Computed values

compound, symmetry, case, functional, remark, ionization energy [eV]
AgGa₅S₈(001), P4̄2m, -, r2SCAN meta-GGA, -, 5.5
PbMgO₃(112̄0), R3c, -, r2SCAN meta-GGA, -, 7.2
BI₃(0001), P6₃/m, -, r2SCAN+rVV10, -, 6.4
chalcopyrite CdSnAs₂(110), -, -, r2SCAN+rVV10, -, 5.2
Cd4Se3S, Pmn21, (010) surface, r2SCAN+rVV10, -, 6.0
Ho₂GeCl₂(0001), P3̄m1, -, r2SCAN+rVV10, 4f levels left out, 4.4
RbCu₂I₃(010), Cmcm, -, r2SCAN+rVV10, -, 5.2
tetragonal zircon BiVO4, I41/amd, (100) surface, r2SCAN meta-GGA, -, 7.7
BaMg2S3, Immm, (010) surface, r2SCAN meta-GGA, -, 4.9
elpasolite Rb₂NaScF₆(100), -, -, r2SCAN meta-GGA, -, 7.0
AgIn₃P₂Te₂(001), P4̄m2, -, r2SCAN+rVV10, -, 5.4
Li₂SiO₃(100), Cmc2₁, -, r2SCAN+rVV10, -, 6.2
SbPS₄(011), P1̄, -, r2SCAN+rVV10, -, 6.3
LiScSe₂(100), Fd3̄m, -, r2SCAN+rVV10, -, 5.5
Ca₂MnF₆(0001), P3̄m1, -, r2SCAN meta-GGA, -, 5.8
Ba₂P₇I(102), P2₁/m, -, r2SCAN meta-GGA, -, 4.6
KSrBr₃(0001), R3̄, -, r2SCAN+rVV10, -, 8.0
LiCdSb, F-43m, (110) surface, r2SCAN meta-GGA, -, 4.2
AgHg₂GaSe₄(001), I4̄2m, -, r2SCAN meta-GGA, -, 5.5
POBr₃(010), Pnma, -, r2SCAN+rVV10, -, 7.1
ZrGe₂O₆(101), P4₂/mnm, -, r2SCAN meta-GGA, -, 7.8
Hg₂CdTeSe₂(100), Cmc2₁, -, r2SCAN+rVV10, -, 5.6
KTlSe₃(010), Cmc2₁, -, r2SCAN meta-GGA, -, 3.8
SrCd2As2, P-3m1, (10-11) surface, r2SCAN+rVV10, -, 4.0
CdZnSe₂(112), P4̄m2, -, r2SCAN+rVV10, -, 6.0
wurtz-stannite Cu₂ZnSiS₄(010), -, -, r2SCAN+rVV10, -, 5.1
Ba₂ZnMoO₆(110), Fm3̄m, -, r2SCAN meta-GGA, -, 5.6
Mn₂Te₃O₈(110), C2/c, -, r2SCAN+U, -, 5.4
α-MnMoO₄(110), -, -, r2SCAN meta-GGA, -, 5.4
MgSnN₂(120), Pna2₁, -, r2SCAN meta-GGA, -, 4.7
Al₂CTe(101), I4̄2d, -, r2SCAN+rVV10, -, 4.7
Na2CuP, Cmcm, (100) surface, r2SCAN+rVV10, -, 2.4